Calculated properties

| formula | case | theory | remark | result |
|---|---|---|---|---|
| bare Mo(110) | surface Mo atom (bonded to 10 Mo, and to N and C of the adsorbate; 0.1 Å above the adsorbate-free surface's top heavy atom) beside the adsorbed product of the step NMe2* → MeN=CH2* + H* (earlier: NMe2 is adsorbed alone), coverage 0.89 per nm² | r2SCAN ΔSCF on r2SCAN+rVV10 geometries | its lab check passed, but had no case like this; the product may have lower forms | Mo 3d5/2 BE (vs. EF, one-point calibration to experiment) 227.91 eV; EB(Mo 3d5/2) − EB(substrate Mo 3d5/2) 0.02 eV; initial-state term of ΔEB(Mo 3d5/2) relative to the substrate line 0.12 eV; final-state component of the Mo 3d5/2 CLS (referenced to the substrate line) -0.10 eV |
| bare (100) face of TiN | Mo atom (bonded to 6 C) of intact adsorbed Mo(CO)6, adsorbed at an areal density of 0.86/nm² | RPBE ΔSCF on r2SCAN+rVV10 geometries | its lab check passed, but had no case like this; its calibration, in a metal, may not carry over; less sure for a transition metal in a compound | Mo 3d5/2 BE (vs. EF, one-point calibration to experiment) 228.69 eV |
| Co(0001) (clean surface) | Mo atom (in F5Mo; bonded to 5 F, and to Co of the surface) of the adsorbed product of the step MoF6 → MoF5* + F*, adsorbed at an areal density of 1.19/nm² | RPBE ΔSCF on r2SCAN+rVV10 geometries | its lab check passed, but had no case like this; its calibration, in a metal, may not carry over; the product may have lower forms; about the mean of a spin-split line; less sure for a transition metal in a compound | Mo 3d5/2 BE (vs. EF, one-point calibration to experiment) 229.38 eV |
| W(110) (clean surface) | Mo atom (bonded to 6 F) of intact adsorbed MoF6, adsorbed at an areal density of 0.88/nm² | r2SCAN ΔSCF on r2SCAN+rVV10 geometries | its lab check passed, but had no case like this; partly dissociated, with a bond stretched by over 18%; its calibration, in a metal, may not carry over; at best metastable, as a reacted form is lower; about the mean of a spin-split line; less sure for a transition metal in a compound | Mo 3d5/2 BE (vs. EF, one-point calibration to experiment) 229.63 eV |
| zinc-blende ZnS(110), with one H2S for each top Zn, a third of them split into SH and H | Mo atom (in ClMoO2; bonded to 2 O and Cl, and to S of the surface) of the adsorbed product of the step S-H* + MoO2Cl2 → S-MoO2Cl* + HCl, adsorbed at an areal density of 0.82/nm² | PBEsol ΔSCF on r2SCAN+rVV10 geometries | its lab check passed, but had no case like this; the surface is metastable, as it has a lower form; its calibration, in a metal, may not carry over; the product may have lower forms; less sure, as electrons probably drifted into a level that the hole pulls down; functionals disagree widely; less sure for a transition metal in a compound | Mo 3d5/2 BE (vs. E_vac of the adsorbate-free surface, one-point calibration to experiment) 235.89 eV |
| amorphous Al2O3 between Mo(110) electrodes with 6.2 more O per nm² | Mo atom (bonded to 2 O at 2.06 to 2.15 Å and 6 Mo at 2.51 to 3.19 Å; in the electrode's outer plane) in a stack | r2SCAN ΔSCF | atoms' shifts narrowly missed their lab check; one small model of the interface; the stack has a lower, rebuilt form | Mo 3d5/2 BE (vs. EF, calibrated to one measured line) 228.42 eV; Mo 3d CLS vs. mean BE inside the electrode 0.35 eV |
| bixbyite-phase In2O3(111) after hydroxylation, with 3.4 OH/nm² in bridging positions | Mo atom (in ClMoO2; bonded to 2 O and Cl, and to O of the surface) of the adsorbed product of the step O-H* + MoO2Cl2 → O-MoO2Cl* + HCl, adsorbed at an areal density of 0.56/nm² | PBEsol ΔSCF on r2SCAN+rVV10 geometries | its lab check passed, but had no case like this; its calibration, in a metal, may not carry over; the product may have lower forms; less sure, as electrons probably drifted into a level that the hole pulls down; functionals disagree widely; less sure for a transition metal in a compound | Mo 3d5/2 BE (vs. E_vac of the adsorbate-free surface, one-point calibration to experiment) 236.44 eV |
| monoclinic HfO2(010) between Mo(110) electrodes | Mo atom (bonded to 1 O at 2.07 Å and 9 Mo at 2.57 to 3.18 Å; in the electrode's outer plane) in a stack | LAK ΔSCF on r2SCAN geometries | atoms' shifts narrowly missed their lab check; one small model of the interface | Mo 3d5/2 BE (vs. EF, calibrated to one measured line) 228.26 eV; Mo 3d CLS vs. mean BE inside the electrode 0.08 eV |
| gaseous hexacarbonylmolybdenum (Mo(CO)6) | Mo atom (bonded to 6 C), isolated molecule | RPBE ΔSCF on r2SCAN+rVV10 geometries | its lab check passed, but lacked some of these elements; its calibration, in a metal, may not carry over; less sure for a transition metal in a compound | vacuum-referenced Mo 3d5/2 core-level binding energy calibrated against one experimental peak 234.71 eV |
| pristine surface of amorphous InGaZnO4 | Mo atom (bonded to 6 F, and to O of the surface) of intact adsorbed MoF6, adsorbed at an areal density of 0.86/nm² | HSE06 ΔSCF on r2SCAN+rVV10 geometries | its lab check passed, but had no case like this; one small patch, and a learned potential made the glass; partly dissociated, with a bond stretched by over 18%; its calibration, in a metal, may not carry over; a bond of the surface opens; less sure, as electrons probably drifted into a level that the hole pulls down; functionals disagree widely; less sure for a transition metal in a compound | Mo 3d5/2 BE (vs. E_vac of the adsorbate-free surface, one-point calibration to experiment) 241.58 eV |
| H/Si0.5Ge0.5(100)-(2×1) with two H per dimer, one on each atom | Mo atom (in Cl2HMoO; bonded to O, H and 2 Cl, and to Ge of the surface) of reacted MoO2Cl2 (split into Cl2HMoO (with H from the slab, on Ge) and O (on Si)), adsorbed at an areal density of 0.82/nm² | PBEsol ΔSCF on r2SCAN+rVV10 geometries | its lab check passed, but had no case like this; one random arrangement of the alloy; its calibration, in a metal, may not carry over; other products may be lower; less sure, as electrons probably drifted into a level that the hole pulls down; less sure for a transition metal in a compound | Mo 3d5/2 BE (vs. E_vac of the adsorbate-free surface, one-point calibration to experiment) 234.79 eV |
| Al(111) (clean surface) | Mo atom (in Cl3MoO; bonded to O and 3 Cl, and to 3 Al of the surface) of the adsorbed product of the step MoOCl4 → MoOCl3* + Cl*, adsorbed at an areal density of 0.91/nm² | RPBE ΔSCF on r2SCAN+rVV10 geometries | its lab check passed, but had no case like this; its calibration, in a metal, may not carry over; the product may have lower forms; less sure for a transition metal in a compound | Mo 3d5/2 BE (vs. EF, one-point calibration to experiment) 228.67 eV |
| Cu(111) (clean surface) | Mo atom (bonded to 5 Cl, and to 3 Cu of the surface) of intact adsorbed MoCl5, adsorbed at an areal density of 1.14/nm² | RPBE ΔSCF on r2SCAN+rVV10 geometries | its lab check passed, but had no case like this; its calibration, in a metal, may not carry over; about the mean of a spin-split line; may include a change of magnetic state; less sure for a transition metal in a compound | Mo 3d5/2 BE (vs. EF, one-point calibration to experiment) 228.46 eV |
| a-SiO2 (4.1 F/nm²) | Mo atom (in Cl3MoO; bonded to O and 3 Cl, and to O of the surface) of reacted MoOCl4 (split into Cl3MoO (on O) and Cl (on Si)), adsorbed at an areal density of 0.69/nm² | PBEsol ΔSCF on r2SCAN+rVV10 geometries | its lab check passed, but had no case like this; one small patch, and a learned potential made the glass; the surface is metastable, as it has a lower form; its calibration, in a metal, may not carry over; other products may be lower; less sure, as electrons probably drifted into a level that the hole pulls down; functionals disagree widely; less sure for a transition metal in a compound | Mo 3d5/2 BE (vs. E_vac of the adsorbate-free surface, one-point calibration to experiment) 238.97 eV |